## Sc2HfNiCu2Al3 [Amm2, #38], (010) surface, 12.0 Å film
HSE06 results
theoretical energy band gap: 0.00 eV

## Ta2WMn [Fm-3m, #225]
r2SCAN results
cell volume per atom: 15.6 A^3/atom

## Zr3Ni4Si4 [Immm]
HSE03 results
density of electronic states g(E) within roughly 0.4 eV on either side of the Fermi level: 0.298 states/eV per atom

## Cu4Al [P21/m, #11]
MACE-MPA-0 (machine-learned potential) results
cell volume per atom: 12.3 A^3/atom

## Ca2Pt2Ge [Fdd2, #43]
PBEsol results
formation energy per atom: -0.93 eV/atom

## PdAu4Ag3, (100)-oriented film, about 10 Å thick ({110} on the underlying tetragonal axes), with Cd for the outermost Ag
optB88-vdW results
work function φ: 4.85 eV

## L12 TiPt3 [Pm-3m], Ce substituting for Ti, 1 in 8
HSE06 results
energy of substitution: -0.06 eV

## TiTa [P4/nmm, #129], (001) surface, 19.3 Å film
r2SCAN results
density of electronic states g(E) within roughly 0.2 eV on either side of the Fermi level: 1.587 states/eV per atom

## BaMg, (101)-oriented film, about 12 Å thick, with Ca for the outermost Ba
r2SCAN results
density of electronic states g(E) within roughly 0.2 eV on either side of the Fermi level: 0.949 states/eV per atom

## VPdNi4 [F-43m]
PET-OMat-S (machine-learned potential) results
cell volume per atom: 11.9 A^3/atom

## spinel cadmium indate, neutral interstitial Na, 28-atom cell, from the pure elements
PET-OMat-S (machine-learned potential) results
E_form: 0.37 eV

## WAlO4 [C2/m, #12]
MN12-L results
theoretical largest gap near E_F: 1.334 eV
theoretical E_LUMO − E_HOMO: 1.334 eV